Zn2WO4 (C2/c) by r²SCAN+U → total magnetic moment per atom 0.00 μ_B/atom
Bi6OsO12 (P-1) by r²SCAN (remark: the magnetic order is undecided) → total magnetic moment per atom 0.00 μ_B/atom
Ga2La4O9 cuspidine by r²SCANh → total magnetic moment per atom 0.00 μ_B/atom
AgTa2Te4 (No. 6) by r²SCAN+rVV10 → total magnetic moment per atom 0.00 μ_B/atom